With PBEsol0, we obtain for the In(Ag) defect in wurtzite-stannite Ag2HgSnSe4 (site fraction 1/8) a calculated largest spacing between adjacent energy levels near the Fermi level of 1.218 eV and a calculated energy separation between the highest filled and lowest empty states of 1.218 eV.

Calculations on a (101) film of V2Fe3Al (about 11 Å thick ({310} on the underlying cubic axes), with Ni for the outermost Fe) with r2SCAN (remark: doubtful) yield a calculated E_gap of 0.00 eV.

With HSE12s, we obtain for ordered W0.25Mo0.75P1.5Sb0.25As0.25 in Cm a V/N of 15.4 Å3/atom.

Calculations on a neutral Hf vacancy in Hf2TaPt9 in P4/mmm (24-atom cell) with PBEsol yield an electronic DOS in a window of about ±0.4 eV centered on the Fermi energy of 0.397 states/eV per atom.

Calculations on the Mg3YCu3(0001) surface in P63/m (thickness t = 4.4 Å) with HISS yield a calculated E_gap of 0.00 eV.

With optPBE-vdW, we obtain for a (110) film of Ta3Cr (about 9 Å thick, with Mn for the outermost Cr) a workfunction of 4.70 eV.

Calculations on a neutral N interstitial in Pd5CuIn2 in Pbam (32-atom cell) with HSEsol yield an electronic DOS in a window of about ±0.4 eV centered on the Fermi energy of 0.248 states/eV per atom.

With r2SCAN, we obtain for Pt2NiAl3 in P4/mmm a K0 of 193 GPa.

Calculations on Al substituting for Be in NaLiBe2P2 in P-3m1 (1 in 8) with HSE06 yield a calculated largest spacing between adjacent energy levels near the Fermi level of 1.985 eV and a calculated energy separation between the highest filled and lowest empty states of 0.000 eV.

Calculations on the neutral Co(Pd) defect in Zr4CoPd in P4/mcc (relative to the pure elements, supercell of 24 atoms) with PBEsol yield a defect formation energy of 0.87 eV.

Calculations on a sheet of W2N3 in P63/mmc (2 layers) with vdW-DF3-opt2 yield a cleaving energy of 0.47 J m⁻².

Calculations on the Cd(In) defect in Cu5In in P-62m (site fraction 1/6) with r2SCAN+SOC yield an electronic DOS in a window of about ±0.4 eV centered on the Fermi energy of 0.256 states/eV per atom.

Calculations on K2NiTe2 in C2/m with PBEsol (remark: doubtful: the gap is so narrow that the bands may be inverted) yield a mh* (harmonic average over directions) of 2.263 m0.

Calculations on the neutral V(Cu) defect (site 1 of 2) in Cu3AlTe4 in I-42m (calculated in a cell of 32 atoms) with r2SCAN yield an electronic DOS in a window of about ±0.4 eV centered on the Fermi energy of 0.600 states/eV per atom.

With r2SCAN, we obtain for the Fe3Co4Ge2(0001) surface in P-3m1 (thickness t = 7.4 Å) an average nearest-neighbor distance ⟨dNN⟩ of 2.358 Å, a film thickness measured between the outermost atomic centers of 6.242 Å and a minimum distance between any two atoms of 2.341 Å.

Calculations on the Na(Hf) defect in hafnium pentatelluride (HfTe5) in Cmcm (site fraction 1/6) with r2SCAN+rVV10 yield a lattice constant a of 4.014 Å, a lattice parameter b of 15.05 Å, a c lattice constant of 13.63 Å, a mean dopant–neighbour distance over the 8 closest atoms of 3.211 Å and a relative change in volume per atom of 2.295 %.

With MACE-MPA-0+D3(BJ) (machine-learned potential), we obtain for ordered Zr0.5Ti0.5NiGe in P-4m2 a V/N of 15.6 Å3/atom.

With MS1, we obtain for Zn substituting for Mo (site 1 of 2) in MoN in P31c (1 in 24) (remark: doubtful: it includes the strain energy of another functional's geometry) a substitution energy of 1.72 eV.

Calculations on the Pb(Mg) defect in Mg2YPd5 in I4/mmm (site fraction 1/8) with GAM (remark: doubtful: it includes the strain energy of another functional's geometry) yield a substitution energy of 1.03 eV.

Calculations on KZnSb in P-6m2 with HSE06 yield a calculated largest spacing between adjacent energy levels near the Fermi level of 1.217 eV and a calculated energy separation between the highest filled and lowest empty states of 1.217 eV.

With PBEsol, we obtain for the neutral V(Hf) defect in HfPt6Ag in P4/mmm (relative to the pure elements, supercell of 32 atoms) a defect formation energy of 5.86 eV.

With Stillinger-Weber (force field), we obtain for Zn5CdS5Se in P2 a V/N of 21.3 Å3/atom.

With HSE06+D3(BJ), we obtain for a sheet of NbTe2 in P63/mmc (2 layers) (remark: doubtful) a workfunction of 5.34 eV.

Calculations on the neutral V(Ac) defect in NaAcFeH6 in P3m1 (calculated in a cell of 54 atoms) with revTPSS yield a total spin moment ms of the cell of 3 Bohr magnetons and a maximum spin magnetic moment on a single atom of 0.962 Bohr magnetons.